Calculated properties

interstitial oxygen in amorphous InGaZnO4 quenched at 3 K/ps, at a site where it rests at charge 0 as a peroxide ion, with O bonded to Ga at 1.98 Å, In at 2.39 Å, In at 2.48 Å, and O bonded to Zn at 2.09 Å, Zn at 2.12 Å, Ga at 2.13 Å
functional: HSE06 (relaxed in HSE06)
remark: a learned potential made the glass; not checked against measurements, and a related check on crystals missed; the RPA puts such levels lower in energy; one site in one model; includes a lasting rearrangement of the glass
trap depth Ec − Et (2-/0): 0.79 eV